LDA gives Y2IrPt3Al4 in P-4m2 a near-Fermi-level density of states (DOS, window half-width ≈ 0.4 eV) of 0.550 states/eV per atom.
rVV10 predicts that Li2WF6 in #162 has a near-Fermi-level density of states (DOS, window half-width ≈ 0.4 eV) of 0.900 states/eV per atom.
r2SCAN predicts that Ti8Al3Ga3 in C2/m has a near-Fermi-level density of states (DOS, window half-width ≈ 0.4 eV) of 0.550 states/eV per atom and an E_mix (ref. Ti4Al3 and Ti4Ga3, both P6/mmm) of -11.06 meV atom⁻¹.
r2SCAN+SOC gives La2CoSi in #160 a near-Fermi-level density of states (DOS, window half-width ≈ 0.4 eV) of 1.061 states/eV per atom.
LDA predicts that Li substituting for Al in B2 CoAl in Pm-3m (1 in 16) has a near-Fermi-level density of states (DOS, window half-width ≈ 0.4 eV) of 0.395 states/eV per atom.
HISS predicts that an indium substitutional on bismuth (In_Bi) in Zr6Bi2As in #157 (1 out of 6) has a near-Fermi-level density of states (DOS, window half-width ≈ 0.4 eV) of 0.500 states/eV per atom.
HSE06 gives Zr3N2S in #194 a near-Fermi-level density of states (DOS, window half-width ≈ 0.4 eV) of 0.236 states/eV per atom.
PBEsol predicts that rutile-type RuO2 has a near-Fermi-level density of states (DOS, window half-width ≈ 0.4 eV) of 0.686 states/eV per atom.